{"formula": "MnFe₃Sb₂(PO₄)₆", "sg": "P1", "xc": "r²SCAN+U", "closest P–O contact distance [Å]": 1.50, "closest Fe–O contact distance [Å]": 1.85, "closest Mn–O contact distance [Å]": 1.89, "closest Sb–O contact distance [Å]": 1.99}
{"formula": "Ba₅Ga₅Si", "sg": "P-6m2", "xc": "r2SCAN", "nearest-neighbour spacing d(Ga–Ga) [Å]": 2.63, "closest Ba–Ga contact distance [Å]": 3.46, "closest Ba–Si contact distance [Å]": 3.46}
{"formula": "Nb₄AuC₂As", "sg": "P-6m2", "xc": "r2SCAN", "closest Nb–C contact distance [Å]": 2.18, "closest Nb–As contact distance [Å]": 2.65, "closest Nb–Au contact distance [Å]": 2.89}
{"formula": "Hf4NiCuAs2", "sg": "Pm", "xc": "r2SCAN", "closest Ni–As contact distance [Å]": 2.39, "closest Cu–As contact distance [Å]": 2.41, "closest Hf–Ni contact distance [Å]": 2.67, "closest Hf–Cu contact distance [Å]": 2.71}
{"formula": "Ag₂PdAuCl₆", "sg": "P1", "xc": "r²SCAN+rVV10", "closest Pd–Cl contact distance [Å]": 2.31, "closest Au–Cl contact distance [Å]": 2.37, "closest Ag–Cl contact distance [Å]": 2.54}
{"formula": "ZrGaGe", "sg": "Cmcm", "xc": "r2SCAN", "nearest-neighbour spacing d(Ga–Ga) [Å]": 2.71, "nearest-neighbour spacing d(Ge–Ge) [Å]": 2.74, "closest Zr–Ge contact distance [Å]": 2.74}
{"formula": "Al₂Am₂SiO₇", "sg": "P2₁", "xc": "r2SCAN", "closest Si–O contact distance [Å]": 1.60, "closest Al–O contact distance [Å]": 1.72, "closest Am–O contact distance [Å]": 2.46}
{"formula": "RaAg₂O₄", "sg": "I4₁/a", "xc": "r2SCAN", "closest Ag–O contact distance [Å]": 2.00, "closest Ra–O contact distance [Å]": 2.78}
{"formula": "LaRhAg", "sg": "Cmcm", "xc": "r2SCAN", "nearest-neighbour spacing d(Rh–Rh) [Å]": 2.74, "closest La–Rh contact distance [Å]": 2.86, "closest Rh–Ag contact distance [Å]": 2.87}
{"formula": "VBr₄ (vanadium tetrabromide)", "sg": "P-42m", "xc": "r²SCAN+U+rVV10", "closest V–Br contact distance [Å]": 2.29}
{"formula": "AgGa5Al2", "sg": "P1", "xc": "r2SCAN", "nearest-neighbour spacing d(Ga–Ga) [Å]": 2.66, "closest Ga–Al contact distance [Å]": 2.68, "closest Ag–Al contact distance [Å]": 2.73, "closest Ag–Ga contact distance [Å]": 2.74}
{"formula": "SrLaIn₂", "sg": "P2₁/m", "xc": "r2SCAN", "nearest-neighbour spacing d(In–In) [Å]": 3.00, "closest La–In contact distance [Å]": 3.32, "closest Sr–In contact distance [Å]": 3.55}
{"formula": "LaCu3S3", "sg": "R-3", "xc": "r2SCAN", "closest Cu–S contact distance [Å]": 2.33, "closest La–S contact distance [Å]": 2.88}
{"formula": "Nb₂NiSe₄S₂", "sg": "C2/m", "xc": "r²SCAN+rVV10", "closest Ni–S contact distance [Å]": 2.18, "closest Ni–Se contact distance [Å]": 2.32, "closest Nb–S contact distance [Å]": 2.47, "closest Nb–Se contact distance [Å]": 2.62}
{"formula": "TaRhAu₂", "sg": "I-4m2", "xc": "r2SCAN", "closest Rh–Au contact distance [Å]": 2.82, "closest Ta–Au contact distance [Å]": 2.82}
{"formula": "MgIn₂Sn₂", "sg": "P4/mbm", "xc": "r2SCAN", "nearest-neighbour spacing d(Sn–Sn) [Å]": 2.98, "closest Mg–Sn contact distance [Å]": 3.00, "closest In–Sn contact distance [Å]": 3.09}
{"formula": "La₃Co₄Al₂", "sg": "C2/m", "xc": "r2SCAN", "closest Co–Al contact distance [Å]": 2.44, "nearest-neighbour spacing d(Co–Co) [Å]": 2.45, "closest La–Co contact distance [Å]": 2.74}
{"formula": "Mg₂Au₈In", "sg": "Immm", "xc": "r2SCAN", "closest Au–In contact distance [Å]": 2.72, "closest Mg–Au contact distance [Å]": 2.75, "nearest-neighbour spacing d(Au–Au) [Å]": 2.84}
{"formula": "BaSi₆N₈", "sg": "Imm2", "xc": "r2SCAN", "closest Si–N contact distance [Å]": 1.67, "closest Ba–N contact distance [Å]": 2.79}
{"formula": "CaSn3", "sg": "P4mm", "xc": "r2SCAN", "nearest-neighbour spacing d(Sn–Sn) [Å]": 3.19, "closest Ca–Sn contact distance [Å]": 3.35}
{"formula": "DyHoCBr₂", "sg": "P3m1", "xc": "r²SCAN+rVV10", "closest Ho–C contact distance [Å]": 2.52, "closest Dy–C contact distance [Å]": 2.53, "closest Ho–Br contact distance [Å]": 2.87, "closest Dy–Br contact distance [Å]": 2.89}
{"formula": "V₂GaN MAX phase", "xc": "r2SCAN", "closest V–N contact distance [Å]": 2.01, "closest V–Ga contact distance [Å]": 2.69}
{"formula": "CaGa3Al4", "sg": "P4/mmm", "xc": "r2SCAN", "nearest-neighbour spacing d(Ga–Ga) [Å]": 2.47, "closest Ga–Al contact distance [Å]": 2.59, "closest Ca–Ga contact distance [Å]": 3.37}
{"formula": "ordered Hf₀.₅Ti₀.₅Ir", "sg": "Cmcm", "xc": "r2SCAN", "closest Ti–Ir contact distance [Å]": 2.66, "closest Hf–Ir contact distance [Å]": 2.76}